compound  system  functional  remark  result
GaN  Ru substitutional on Ga (Ru(Ga)), charge +2, spin 1/2, about Cs symmetry, nucleus: N with 1 Ru at 1.88 Å and 3 Ga at 2.02 to 2.07 Å, 1.88 Å from the atom with the most spin  DFT-HSE06  -  isotropic ¹⁴N hyperfine coupling a 0.45 MHz; axial ¹⁴N hyperfine coupling b (A∥ = a + 2b) 4.18 MHz; quadrupole coupling eQVzz/h of ¹⁴N 1.38 MHz; field-gradient asymmetry η 0.48; net spin on the atom (in its Voronoi cell) 0.060 electrons; net s spin on the atom (in its PAW sphere) 0.001 electrons
AlN  Mo substitutional on Al (Mo(Al)), charge +2, spin 1/2, about Cs symmetry, nucleus: N with 1 Mo at 1.88 Å and 3 Al at 1.95 to 2.01 Å, 1.88 Å from the atom with the most spin  r²SCAN on HSE06 geometries  in a test radical the isotropic part was over 25% off the all-electron value  isotropic ¹⁴N hyperfine coupling a -1.28 MHz; axial ¹⁴N hyperfine coupling b (A∥ = a + 2b) 1.71 MHz